First-principles data

compound; case; theory; mean d_Ge-Si to the surface prior to the kick [Å]; d(Ge-H) within the group, prior to the kick [Å]; Σq_Bader of the group before the kick [e]
Si0.5Ge0.5(100)-(2×1):H surface with one H bonded to each dimer atom; recoil ejection of GeH from the surface, COM kick to GeH along the outward normal, 3 Ge-Si bonds to slab, group's Ge at depth 1.49 Å from topmost atom, A_cell = 1.22 nm², T = 0 K; r²SCAN; 2.42; 1.54; -0.25